Simulation summary

With PET-OMat-S (machine-learned potential), we obtain for In substituting for Si (site 2 of 2) in Ge3Si3N8 in C2 (1 in 6) a substitution energy E_sub of 3.77 eV. Calculations on a neutral Ag-on-Nb antisite (site 1 of 2) in Nb3Ag in P2/m (32-atom cell, Nb-rich) with PET-OMAD-S (machine-learned potential) yield a defect formation energy of -0.10 eV. With PBE+D3(BJ), we obtain for the ordered Mg0.25Cd0.75 (111) surface in Pm-3m (10.3 Å thick) an electronic density of states near the Fermi level (within about 0.2 eV) of 0.445 states/eV per atom. Calculations on ordered Zn0.75Cd0.25As2 in C222 with PET-OMat-S (machine-learned potential) yield a Hill shear modulus of 21.37 GPa, a Hill-averaged Young's modulus of 54.02 GPa, a max. Γ phonon freq. (computed cell) of 250.3 1/cm, a CdAs2–ZnAs2 mixing energy (I4122 endmembers as reference) of 2.723 meV atom⁻¹, a polycrystalline Poisson's ratio ν (Hill average) of 0.264 and a polycrystalline P-wave velocity of 3.521 km s⁻¹. Calculations on cubic CsO4Cl in F-43m with GGA-PBE yield a cell parameter a of 8.083 Å, a theoretical density of 2.922 g/cm3 and a minimum nearest-neighbour distance of 1.467 Å. As measured, it has a = 7.97 Å (cubic KClO4 type, form stable above about 220 C). As measured, CsO4Cl (Pnma) has a density of 3.33 g/cm³ (277 K). With AM05, we obtain for a neutral Cd vacancy in CdZnO2 in P3m1 (36-atom cell, from the pure elements) (remark: doubtful: it includes the strain energy of another functional's geometry) a defect formation energy of 4.94 eV. Calculations on the Heusler SnAg2Li (110) surface (4.6 Å thick) with GGA-PBE yield an electronic density of states near the Fermi level (within about 0.2 eV) of 0.342 states/eV per atom. Calculations on Br substituting for Se (site 1 of 4) in HfZrSe4 in P-3m1 (1 in 24) with rev-vdW-DF2 (remark: doubtful: the moment doesn't fit the electron count, so bands are partly filled on this k-mesh) yield a total spin magnetic moment of the cell of 0.547 μB and a largest local magnetic moment (spin contribution) of 0.094 μB. With GGA-PBE, we obtain for the TiGeSi (100) surface in Fdd2 (3.7 Å thick) (remark: doubtful: it includes the strain energy of another functional's geometry) a γ_surf of 1.58 J/m^2. Calculations on Zr2TiHfO8 in P1 with DFT-LDA yield a formation energy per atom of -3.80 eV per atom. With optB88-vdW, we obtain for Pt3Se4S2 in R3 (remark: doubtful: it relaxed to a cell whose proportions differ from the given one's by over 8%) a volume per atom of 21.1 Å³/atom. With DFT-LDA, we obtain for a neutral Bi vacancy (site 2 of 2) in MgBi2TiO6 in R3 (30-atom cell) a total spin magnetic moment of the cell of 1.003 μB and a largest local magnetic moment (spin contribution) of 0.173 μB.